First-principles data

transition-state theory on r2SCAN+rVV10 (no better than guessing on published processes) predicts that the initial uptake of bis(tert-butylimido)bis(dimethylamido)molybdenum after the inhibitor acetylacetone (enol) (100 Pa; a full layer wherever it stays) on bare Mo(110) vs. a-SiO2 (4.1 OH/nm²) (p_precursor = 10 Pa) (remark: this method missed its lab check on sticking probabilities; first steps on ideal surfaces, not a film's selectivity; one patch of a glass that a learned potential made; the slab has a lower form; this approach missed its lab check on selectivity; uptake on Mo(110) may be too low; uptake on SiO2 may be too high) has a log10 uptake rate on Mo(110) minus log10 uptake rate on SiO2 at 150 °C of -53.3, a log10 uptake rate on Mo(110) minus log10 uptake rate on SiO2 at 250 °C of -45.0 and a log10 uptake rate on Mo(110) minus log10 uptake rate on SiO2 at 350 °C of -39.4.
transition-state theory on r2SCAN+rVV10 predicts that the reaction O-H* + Mo(NtBu)2(NMe2)2 → O-Mo(NtBu)2(NMe2)* + HNMe2 (Mo(NtBu)2(NMe2)2 = bis(tert-butylimido)bis(dimethylamido)molybdenum) at a full inhibitor layer of butylphosphonic acid (bound by BuPO3H2 + OH* → PC4H10O3* + H2O; 3.4 per nm²), less one molecule per cell, on amorphous SiO2 with 4.1 OH per nm² (1.45 nm² cell, gas at 10 Pa) (remark: not checked against measurements; a lower path may exist; one patch of a glass that a learned potential made; the slab has a lower form; with estimated vibrations) has a log10 of the net turnover frequency in s⁻¹ at 150 °C, neglecting competing reactions of -11.3, a log10 of the net turnover frequency in s⁻¹ at 250 °C, neglecting competing reactions of -9.1 and a log10 of the net turnover frequency in s⁻¹ at 350 °C, neglecting competing reactions of -7.9.
PBEsol Born charges gives the cell's unreacted N-H bonds (12, held in place) around the step N-H* + SiMe3(NMe2) → N-SiMe3* + HNMe2 on AlN(10-10) passivated with one NH2 group on every outermost Al and one H atom on every outermost N (simulation cell of 0.9 nm²) (remark: not checked against measurements; rough, from few k-points) a summed IR stretch intensity (before the step, E ⊥ surface) of 95 km/mol.
r²SCAN gives H in fcc Al at the Σ = 11 symmetric tilt boundary, GB plane (113), rotation axis [1-10] (Γ = 1/0.93 atoms/nm²) (remark: only its sign was checked against measurements) a change in ideal work of separation per segregant atom, Rice-Wang thermodynamic model, segregant at its most favourable site on either fracture surface (negative if embrittling) of -0.56 eV and a change in work of separation per unit area (solute at its most stable site on either fracture surface) of -0.10 J/m2.
r2SCAN+rVV10 gives H2 adsorbed on Si(100)-(2×1), with one H on each dimer atom, carrying the product of Si-H* + RuCpEt(CO)2 → Si-RuEt(CO)2* + CpH (supercell area of 1.18 nm²) (remark: includes a rearrangement of the surface) a supercell dipole moment change due to adsorption, positive when the positive end points to the vacuum of 0.68 e Å, a ZPVE contribution to the adsorption energy of 0.13 eV and an adsorption entropy from harmonic vibrational frequencies at 250 °C and 1 bar of -121 J/(mol K).
LDA predicts that ZrO2:(Al,Ta) in the polar Pca2₁ phase, on 6.25% and 6.25% of cation sites respectively (no applied stress, random alloy modelled by one Zr28Al2Ta2O64 SQS, single-domain, axis convention: 1 the longest axis, 3 parallel to P on the fluorite-referenced branch) (remark: not checked against measurements) has a piezoelectric coefficient d33 of -3.2 pm/V, a piezoelectric coefficient d31 of -2.7 pm/V, a piezoelectric coefficient d32 of -2.8 pm/V, a piezoelectric coefficient d15 of -3.2 pm/V, a piezoelectric coefficient d24 of 11.0 pm/V and an effective d33,f of a film clamped by its substrate, along c of -4.98 pm/V.
r2SCAN with a full core hole gives an O atom (neighbours Zn at 1.91 Å (which has 4 O), Zn at 1.99 Å (4 O), Zn at 2.06 Å (4 O), In at 2.17 Å (6 O)) in amorphous In-Ga-Zn oxide (In:Ga:Zn = 1:1:4) (defect-free, quenched sample 2, 1 eV broadening, energy scale calibrated to ZnO's measured peak) (remark: such values missed their lab check; a learned potential made the glass) a rising-edge energy at 0.25 Mb in the O K-edge absorption spectrum of 532.32 eV, an O K-edge XAS centroid (528–548 eV) of 538.52 eV, a photon energy of the 1st of 3 absorption maxima at the oxygen K edge of 534.6 eV, an E_peak (O K-edge XAS, 2nd of 3 peaks) of 536.9 eV and an oxygen K-edge NEXAFS peak position (3rd peak out of 3) of 543.0 eV.
r2SCAN+rVV10 gives the reaction Hf(NO3)4 → Hf(NO3)3* + NO3* on Cu2O(100) surface bearing 5.6 bridging OH groups per nm², representing the native oxide of copper (supercell area of 1.43 nm²) a Bader charge on the reacting Cu atom in the transition state of 0.48 e and a Bader charge on the reacting Hf atom in the transition state of 2.68 e.
transition-state theory with Eckart tunneling on PBE0-D3(BJ)//ωB97X-D3(BJ) gives the gas-phase reaction Ru(tmm)(CO)2 + Si(CH3)(OSiH3)3 → Ru(Si(OSiH3)3)(CH3)(tmm)(CO)2 (second reactant: a molecular model of a methyl; surface modeled: a low-k organosilicate; tmm: trimethylenemethane) (remark: not checked against measurements; the pair has a much lower bound form, so the molecule may stay on the site instead) a common logarithm of the high-pressure limiting rate coefficient in cm³ molecule⁻¹ s⁻¹ at 100 °C of -21.6, a common logarithm of the high-pressure limiting rate coefficient in cm³ molecule⁻¹ s⁻¹ at 200 °C of -20.7, a common logarithm of the high-pressure limiting rate coefficient in cm³ molecule⁻¹ s⁻¹ at 300 °C of -20.0 and a common logarithm of the high-pressure limiting rate coefficient in cm³ molecule⁻¹ s⁻¹ at 400 °C of -19.5.
rev-vdW-DF2 gives the SiBrCH3/TiSi(210) adsorption system (Si-terminated surface, crystal axes chosen so that b < c < a) (remark: this method missed its lab check) a formation energy referenced to gas-phase CH4, SiH4, HBr and H2 of -1.56 eV.
binary-encounter-Bethe (BEB) theory on Hartree-Fock orbitals with an ωB97M-V threshold predicts that gaseous NFCl (name: chlorofluoronitrogen) (remark: not checked against measurements) has a total electron impact ionisation cross-section at 12 eV of 0.0471 Å², a total electron impact ionisation cross-section at 15 eV of 0.334 Å², a total electron impact ionisation cross-section at 20 eV of 1.22 Å², a total electron impact ionisation cross-section at 30 eV of 2.88 Å², a total electron impact ionisation cross-section at 50 eV of 4.57 Å² and a total electron impact ionisation cross-section at 70 eV of 5.15 Å².
GGA-PBEsol predicts that migration of the zinc interstitial in β-Ga2O3 (space group C2/m, #12) (path: the lowest for long-range travel along one line, charge +2) (remark: an unconfirmed saddle; not checked against measurements) has an activation energy for migration of 0.55 eV.